Calculated properties

Os1 Pt3 Si4 Y2 in No. 115 by DFT (PBEsol) → lowest optical phonon at the zone centre (negative if imaginary) 68.09 cm⁻¹
Ag1 Au3 Cr2 Ni2 in No. 69 by DFT (PBEsol) → calculated band gap 0.00 eV
BaSrSbBr in R3m by TASK → hole mass (harmonic mean over directions) 0.891 m_e
D022 niobium trialuminide by DFT (PBEsol) → volume 15.7 Å³/atom
C1 Ge6 Si3 in No. 160, ε_biax = -1.2% in the (0001) plane by PET-MAD-S 1.6 (machine-learned potential) → volume 19.4 Å³/atom
Co1 Rh4 Si2 in No. 166, 120° magnetic spiral by optB86b-vdW (remark: doubtful) → energy relative to the parallel start -14.76 meV per Co atom
Ge4SeTe3 in Cm, -1.2% biaxial strain in the (001) plane by DFT (r2SCAN) → volume 26.5 Å³/atom
Co1 F6 Na1 Rh1 in No. 149 by hybrid DFT (HSE06) → net magnetic moment 0.33 μB/atom
Cu1 O3 Os1 in No. 148 by DFT (r2SCAN) (remark: doubtful: it includes the strain energy of another functional's geometry) → formation energy -0.78 eV/atom
Mg6MnO8 in Fm-3m by BEEF-vdW → bulk modulus 137 GPa
N1 O3 Sr2 Ta1 in No. 71, at p = 8 GPa by DFT (PBEsol) → calculated smallest direct gap 0.457 eV
S3 Sn4 Te1 in No. 65, at p = 6 GPa by DFT (PBEsol) → calculated band gap 0.00 eV